gaseous YCl2 (name: yttrium dichloride) was studied in binary-encounter-Bethe (BEB) theory on G0W0 levels//ωB97X-D3(BJ) (remark: not checked against measurements), where its total electron ionization (EI) cross-section maximum equals 12.3 Å² and its energy of the electron-impact ionisation cross-section maximum equals 62 eV.
gaseous Pt(PF3)3 (name: tris(trifluorophosphine)platinum) was studied in binary-encounter-Bethe (BEB) theory on G0W0 levels//ωB97X-D3(BJ) (remark: not checked against measurements), where its total electron ionization (EI) cross-section maximum equals 24.0 Å² and its energy of the electron-impact ionisation cross-section maximum equals 100 eV.
Within binary-encounter-Bethe (BEB) theory on G0W0 levels//ωB97X-D3(BJ), gaseous ZnEt(OSiMe3) (name: ethyl(trimethylsiloxo)zinc) (remark: this method missed its lab check) is found to have a total electron ionization (EI) cross-section maximum of 23.4 Å².
gaseous AlCl2(OEt) (name: dichloro(ethoxo)aluminium) was studied in binary-encounter-Bethe (BEB) theory on Hartree-Fock orbitals with an ωB97M-V threshold (remark: this method missed its lab check), where its total electron ionization (EI) cross-section maximum equals 14.9 Å².
gaseous SiH3 (name: silyl radical) was studied in binary-encounter-Bethe (BEB) theory on G0W0 levels//ωB97X-D3(BJ) (remark: this method missed its lab check), where its total electron ionization (EI) cross-section maximum equals 5.03 Å².
Within binary-encounter-Bethe (BEB) theory on G0W0 levels//ωB97X-D3(BJ), gaseous CrS (name: chromium monosulfide) (remark: not checked against measurements; spin-contaminated) is found to have a total electron ionization (EI) cross-section maximum of 9.33 Å² and an energy of the electron-impact ionisation cross-section maximum of 64 eV.
Within binary-encounter-Bethe (BEB) theory on G0W0 levels//ωB97X-D3(BJ), gaseous SnBrI2 (name: bromodiiodotin) (remark: this method missed its lab check) is found to have a total electron ionization (EI) cross-section maximum of 19.7 Å².
Within binary-encounter-Bethe (BEB) theory on G0W0 levels//ωB97X-D3(BJ), gaseous Ir(OAc)3 (name: tris(acetato)iridium) (remark: not checked against measurements) is found to have a total electron ionization (EI) cross-section maximum of 30.9 Å² and an energy of the electron-impact ionisation cross-section maximum of 84 eV.
Within binary-encounter-Bethe (BEB) theory on G0W0 levels//ωB97X-D3(BJ), gaseous GeF4(thf) (name: tetrafluoro(tetrahydrofuran)germanium) (remark: this method missed its lab check) is found to have a total electron ionization (EI) cross-section maximum of 18.6 Å².
gaseous PhPO3H2 (name: phenylphosphonic acid) was studied in binary-encounter-Bethe (BEB) theory on Hartree-Fock orbitals with an ωB97M-V threshold (remark: this method missed its lab check), where its total electron ionization (EI) cross-section maximum equals 18.7 Å².
gaseous Ti(vinyl)4 (name: tetravinyltitanium) was studied in binary-encounter-Bethe (BEB) theory on G0W0 levels//ωB97X-D3(BJ) (remark: not checked against measurements), where its total electron ionization (EI) cross-section maximum equals 26.2 Å² and its energy of the electron-impact ionisation cross-section maximum equals 70 eV.
gaseous CoO (name: cobalt monoxide) was studied in binary-encounter-Bethe (BEB) theory on G0W0 levels//ωB97X-D3(BJ) (remark: not checked against measurements), where its total electron ionization (EI) cross-section maximum equals 5.91 Å² and its energy of the electron-impact ionisation cross-section maximum equals 102 eV.
gaseous VEt4 (name: tetraethylvanadium) was studied in binary-encounter-Bethe (BEB) theory on G0W0 levels//ωB97X-D3(BJ) (remark: not checked against measurements), where its total electron ionization (EI) cross-section maximum equals 30.3 Å² and its energy of the electron-impact ionisation cross-section maximum equals 71 eV.
Within binary-encounter-Bethe (BEB) theory on Hartree-Fock orbitals with an ωB97M-V threshold, gaseous SnH2Ph (name: dihydrido(phenyl)tin) (remark: this method missed its lab check) is found to have a total electron ionization (EI) cross-section maximum of 17.2 Å².
gaseous Sn(iPr)(NMe2) (name: (dimethylamido)(isopropyl)tin) was studied in binary-encounter-Bethe (BEB) theory on G0W0 levels//ωB97X-D3(BJ) (remark: this method missed its lab check), where its total electron ionization (EI) cross-section maximum equals 22.7 Å².
gaseous MoBr2(CO)2 (name: dibromodicarbonylmolybdenum) was studied in binary-encounter-Bethe (BEB) theory on G0W0 levels//ωB97X-D3(BJ) (remark: not checked against measurements), where its total electron ionization (EI) cross-section maximum equals 19.7 Å² and its energy of the electron-impact ionisation cross-section maximum equals 71 eV.